We ran r2SCAN+rVV10 on Tl₃InNb₄O₈F₈ in #1 and found that its pressure coefficient of the mean refractive index is 22.03 10⁻³ per GPa, its highest photoelastic stress coefficient is 119.9 per TPa, its maximum acousto-optic figure of merit M2 for longitudinal waves is 117.44 10⁻¹⁵ s³/kg and its maximum Brillouin figure of merit n⁷p²/(ρv) is 1234.7 10⁻⁹ m² s/kg. When K₂TlP₇ in #9 is calculated with r2SCAN+rVV10, the pressure coefficient of the mean refractive index is 136.11 10⁻³ per GPa, the highest photoelastic stress coefficient is 131.3 per TPa, the maximum acousto-optic figure of merit M2 for longitudinal waves is 439.16 10⁻¹⁵ s³/kg and the maximum Brillouin figure of merit n⁷p²/(ρv) is 5109.6 10⁻⁹ m² s/kg. We ran r2SCAN+rVV10 on LiBiCl₄ in #88 and found that its pressure coefficient of the mean refractive index is 10.30 10⁻³ per GPa, its maximum acousto-optic figure of merit M2 for longitudinal waves is 13.17 10⁻¹⁵ s³/kg and its maximum Brillouin figure of merit n⁷p²/(ρv) is 268.9 10⁻⁹ m² s/kg. We ran r2SCAN+rVV10 on Ba₂SiS₄ in #62 and found that its pressure coefficient of the mean refractive index is 21.73 10⁻³ per GPa, its highest photoelastic stress coefficient is 24.36 per TPa, its maximum acousto-optic figure of merit M2 for longitudinal waves is 41.16 10⁻¹⁵ s³/kg and its maximum Brillouin figure of merit n⁷p²/(ρv) is 663 10⁻⁹ m² s/kg. When ErCl3 in C2/m is calculated with r2SCAN+rVV10, the pressure coefficient of the mean refractive index is 54.11 10⁻³ per GPa, the highest photoelastic stress coefficient is 15.8 per TPa, the maximum acousto-optic figure of merit M2 for longitudinal waves is 85.51 10⁻¹⁵ s³/kg and the maximum Brillouin figure of merit n⁷p²/(ρv) is 408.6 10⁻⁹ m² s/kg. When orthorhombic BaSi₂O₅ is calculated with r2SCAN+rVV10, the pressure coefficient of the mean refractive index is 6.46 10⁻³ per GPa, the highest photoelastic stress coefficient is 4.00 per TPa, the maximum acousto-optic figure of merit M2 for longitudinal waves is 2.78 10⁻¹⁵ s³/kg and the maximum Brillouin figure of merit n⁷p²/(ρv) is 101.2 10⁻⁹ m² s/kg. We ran r2SCAN+rVV10 on Li₂SiS₃ in #36 and found that its pressure coefficient of the mean refractive index is 12.83 10⁻³ per GPa, its highest photoelastic stress coefficient is 6.41 per TPa, its maximum acousto-optic figure of merit M2 for longitudinal waves is 4.33 10⁻¹⁵ s³/kg and its maximum Brillouin figure of merit n⁷p²/(ρv) is 318 10⁻⁹ m² s/kg. We ran r2SCAN+rVV10 on CaCN2 in R-3m and found that its pressure coefficient of the mean refractive index is 6.00 10⁻³ per GPa, its maximum acousto-optic figure of merit M2 for longitudinal waves is 2.47 10⁻¹⁵ s³/kg and its maximum Brillouin figure of merit n⁷p²/(ρv) is 535.3 10⁻⁹ m² s/kg.